Formula & Case & Method & Remark & I–H bond length in the adsorbate [Å] \\
\hline
HI/θ-CuAl₂(001) (Al termination, H precoverage 19.2 nm⁻²) & supercell area of 1.46 nm² & rev-vdW-DF2 & the surface itself rearranges & 1.63 \\